[DFT (r2SCAN)] CaGa2Ru (space group R-3m, rhombohedral): electronic DOS in a window of about ±0.2 eV centered on the Fermi energy = 0.408 states/eV per atom, mean Fermi velocity ⟨v_F⟩ = 5.983 10⁵ m/s
[hybrid DFT (HSE06)] GeRu5Sc6 (space group Immm, orthorhombic), (001) slab, 20.2 Å thick film: electronic DOS in a window of about ±0.2 eV centered on the Fermi energy = 0.492 states/eV per atom
[OFR2] BaRh2Sb (space group R-3m, rhombohedral): electronic DOS in a window of about ±0.2 eV centered on the Fermi energy = 0.434 states/eV per atom, mean Fermi velocity ⟨v_F⟩ = 4.039 10⁵ m/s
[DFT (r2SCAN)] BaPdSn (space group P2_13, cubic), (001) slab, 7.1 Å thick film: electronic DOS in a window of about ±0.2 eV centered on the Fermi energy = 0.740 states/eV per atom
[hybrid DFT (HSE06)] Ge2Mn6P (space group P-62m, hexagonal): electronic DOS in a window of about ±0.2 eV centered on the Fermi energy = 0.402 states/eV per atom, DOS spin polarization near E_F = -10.18 %, highest spin magnetic moment among all atomic sites = 3.689 Bohr magnetons
[TM] SnSeTe (space group C2/m), (110) surface, 15.1 Å film: electronic DOS in a window of about ±0.2 eV centered on the Fermi energy = 0.350 states/eV per atom
[rev-vdW-DF2] TaNbMo2 (space group Cmm2), (010) surface, 6.9 Å film: electronic DOS in a window of about ±0.2 eV centered on the Fermi energy = 1.025 states/eV per atom
[DFT (PBEsol)] TaO2 (space group I41/a), (110) surface, 10.2 Å film: electronic DOS in a window of about ±0.2 eV centered on the Fermi energy = 0.259 states/eV per atom
[optB88-vdW] C2MoTaV (space group R3m, rhombohedral), (11-20) slab, 4.5 Å thick film: electronic DOS in a window of about ±0.2 eV centered on the Fermi energy = 0.684 states/eV per atom
[HISS] Mg2MnNi3 (space group P6_3/mmc, hexagonal), (10-10) slab, 12.7 Å thick film: electronic DOS in a window of about ±0.2 eV centered on the Fermi energy = 0.259 states/eV per atom, DOS spin polarization near E_F = -6.09 %, highest spin magnetic moment among all atomic sites = 4.041 Bohr magnetons
[DFT (r2SCAN)] C5Ta2Zr4 (space group C2/m, monoclinic), (010) slab, 9.7 Å thick film: electronic DOS in a window of about ±0.2 eV centered on the Fermi energy = 0.576 states/eV per atom
[DFT (r2SCAN)] ordered Ta0.5Nb0.5W0.5Mo0.5 (space group P4mm, tetragonal), (110) slab, 6.8 Å thick film: electronic DOS in a window of about ±0.2 eV centered on the Fermi energy = 0.984 states/eV per atom
[HSE12s] PtRu6 (space group R-3m, rhombohedral): electronic DOS in a window of about ±0.2 eV centered on the Fermi energy = 0.900 states/eV per atom
[hybrid DFT (HSE06)] YZn2Ga, (10-10) film, about 7 Å thick (on the ordered crystal's own axes), with Gd for the outermost Y: electronic DOS in a window of about ±0.2 eV centered on the Fermi energy = 0.370 states/eV per atom, DOS spin polarization near E_F = 21.23 %, highest spin magnetic moment among all atomic sites = 7.154 Bohr magnetons
[DFT (r2SCAN)] Co2La (space group P6/mmm, hexagonal): electronic DOS in a window of about ±0.2 eV centered on the Fermi energy = 0.619 states/eV per atom, mean Fermi velocity ⟨v_F⟩ = 4.053 10⁵ m/s, DOS spin polarization near E_F = -5.95 %, highest spin magnetic moment among all atomic sites = 1.605 Bohr magnetons
[MS1] Pd (space group R-3m, rhombohedral), (0001) slab, 13.6 Å thick film: electronic DOS in a window of about ±0.2 eV centered on the Fermi energy = 1.905 states/eV per atom